First-principles data

crystal  space group  functional  result
NaHI2  R-3m  DFT-PBE  net magnetic moment 0.0 μB/atom
monoclinic Ca<sub>2</sub>NbN<sub>3</sub>  C2/m  DFT-PBE  formation energy -1.1 eV/atom
orthorhombic BiCrS<sub>3</sub>  Cmcm  DFT-PBE  volume 20 Å³/atom
LiCr2VO7  P1  r²SCAN+U  density 3.59 g/cm³
trigonal Li<sub>2</sub>Ti<sub>3</sub>Br<sub>8</sub>  P3m1  DFT-r2SCAN  density 4.24 g/cm³; energy above competing phases 60 meV/atom; cohesive energy 3.57 eV/atom
Sc(BF4)F2  I-4  DFT-r2SCAN  volume 11 Å³/atom
perovskite-type RbNbO3  Amm2  DFT-HSE06  calculated band gap 3.8 eV
trigonal Ra<sub>2</sub>SiO<sub>4</sub>  P3m1  DFT-r2SCAN  volume 19 Å³/atom
orthorhombic Sc<sub>2</sub>FeSi<sub>2</sub>  Immm  DFT-r2SCAN  density 4.11 g/cm³; energy above competing phases 50 meV/atom; cohesive energy 5.08 eV/atom; states at Fermi level 0.47 per eV per atom
rhombohedral MgMoO<sub>3</sub>(SeO<sub>3</sub>)  R-3  r²SCAN+U  density 3.91 g/cm³
cubic LiCaAuGe  F-43m  DFT-PBE  density 6.88 g/cm³; energy above competing phases 105 meV/atom; cohesive energy 3.09 eV/atom; states at Fermi level 0.079 per eV per atom
VTcF6  R-3  r²SCANh  formation energy -2.9 eV/atom